{"formula": "Ta2WNb2MoC3N3", "sg": "Cm", "xc": "WC", "density of states within about 0.4 eV of the Fermi level [states/eV per atom]": 0.306}
{"formula": "rhombohedral HfNbC2", "sg": "#166", "xc": "PET-OMAD-S (machine-learned potential)", "volume [Å³ per atom]": 12}
{"formula": "tetragonal ScSi2TaO8", "sg": "#119", "xc": "r²SCAN", "lattice constant a [Å]": 6.493, "lattice constant c [Å]": 5.920}
{"formula": "orthorhombic CoCrS2Br2", "sg": "#25", "case": "two-dimensional crystal, 1 monolayer", "xc": "rev-vdW-DF2", "remark": "doubtful", "work function [eV]": 6.0}